Calculated properties

an O vacancy with Mg in place of Hf beside it near the interface of monoclinic HfO2(001) on amorphous SiO2, 0.2 Å into the monoclinic HfO2 from interface 1 by DFT-HSE06 (remark: one site in one model; a metastable level; this method missed its lab check) → trap energy above the monoclinic HfO2 valence band, -1/-2 transition 3.80 eV